Computed values

HSE06 hybrid DFT gives Na on Ga's site in beta-Ga2O3 (C2/m) (charge -1, spin 1/2, on the Ga site with 6 O at a mean 2.00 Å, about C1 symmetry, nucleus: Na with 6 O at 2.11 to 2.28 Å, part of the defect, 2.28 Å from the atom with the most spin) (remark: the isotropic part lacks core polarization) a smallest-magnitude principal value of the ²³Na hyperfine tensor of 2.32 MHz, a principal ²³Na hyperfine coupling constant (intermediate in magnitude) of -6.08 MHz and a ²³Na A-tensor eigenvalue with the largest absolute value of -6.11 MHz.